EV93 predicts that Se2Te [C2] has a median energy of the optical transitions of 1.877 eV.
PET-OMat-S (machine-learned potential) gives rhombohedral YScAl2N4 [No. 160] a formation energy of -1.4 eV/atom.
HSE06 predicts that orthorhombic CuInHfSe4 [No. 74] has a calculated widest gap near the Fermi level of 0.916 eV and a calculated gap between filled and empty levels of 0.916 eV.
HSE03 gives the (100) surface of YPt2Cu [I4/mmm] (10.2 Å film) a calculated band gap of 0.0 eV.
MACE-MPA-0 (machine-learned potential) predicts that tetragonal Ti2FePtSb2 [No. 122] has a shear modulus (Hill average) of 49.27 GPa, a Young's modulus (Hill average) of 134.0 GPa, an elastic constant C11 of 239.7 GPa, an elastic constant C12 of 121.3 GPa, an elastic constant C13 of 115.4 GPa and an elastic constant C33 of 253.3 GPa.
PBEsol gives a neutral Ba interstitial in Ba6HfO8 [Fm-3m] (30-atom cell, from the pure elements) a formation energy of 0.9 eV.
LDA gives the (11-20) surface of BaGaGeH [P3m1] (10.8 Å film) a calculated band gap of 0.4 eV.
HSE06 gives a (100) film of Sc3SiSe (about 15 Å thick (on the ordered crystal's own axes), with Fe for the outermost Sc) (remark: doubtful) a work function of 4.2 eV.
PET-OMat-S (machine-learned potential) predicts that orthorhombic IrPd5 [No. 38] has a formation energy of 0.1 eV/atom.
PBEsol predicts that tetragonal Pt2Ni3 [No. 139] has a formation energy of 0.0 eV/atom.
LDA gives orthorhombic W2Ru4IrPt [No. 38] a volume of 14 Å³/atom.
HSE06 predicts that the (100) face of tetragonal Cs2CuAuBr6 [No. 139] (7.5 Å thin film) has an electron affinity of 4.8 eV.
PET-OMAD-S+D3(BJ) (machine-learned potential) gives rhombohedral ordered Cd0.8Zn0.2S0.8Te0.2 [No. 160] a bulk modulus of 61 GPa.
HSE12 gives the (100) surface of ZrPd5Ag2 [I4/mmm] (4.0 Å film) (remark: doubtful: it includes the strain energy of another functional's geometry) a surface energy of 1.5 J/m2.
r²SCAN predicts that the (001) surface of Au5Ag6Sn [Immm] (18.4 Å film) has a work function of 4.5 eV.
PBEsol+U predicts that Al substituting for Cu in CuPbF6 [P-1] (1 in 4) has a net spin moment of the cell of 2 μB and a largest spin moment on one atom of 0.768 μB.
r²SCAN predicts that a neutral Cu-on-Hf antisite in Hf3RhCoCuAl3 [P-6] (27-atom cell) has a density of states within about 0.4 eV of the Fermi level of 0.459 states/eV per atom.
rVV10 predicts that monoclinic zirconium trisulphide [No. 11] has a calculated widest gap near the Fermi level of 1.166 eV and a calculated gap between filled and empty levels of 1.166 eV. When it is measured, the optical gap is 2.17 eV (monoclinic, single crystal, optical transmission).
r²SCAN predicts that a neutral Zn vacancy defect (next to 4 Pd and 4 Zn) in cubic HfPdZn2 [No. 216] (32-atom supercell, elemental reference states) has a formation energy of 2.2 eV.
r²SCAN predicts that monoclinic Y2ZnSn [No. 11] has a volume of 26 Å³/atom.
PBEsol+DMFT gives tetragonal Nb2FeB2 [No. 127] a largest lasting moment of a d shell in the paramagnet of 1.478 μB and a largest instantaneous moment of a d shell of 2.121 μB.
PBEsol predicts that WMo6 [I4/mmm] has a calculated band gap of 0.0 eV.
PBEsol gives substitutional Pb on the vanadium site in cubic NbVW2 [No. 216] (site fraction 1/8) a density of states within about 0.4 eV of the Fermi level of 0.767 states/eV per atom.
HSE06 gives substitutional C on the N site (site 5 of 6) in trigonal Hf3Zr2TaN6 [No. 156] (site fraction 1/24) a density of states within about 0.4 eV of the Fermi level of 0.222 states/eV per atom.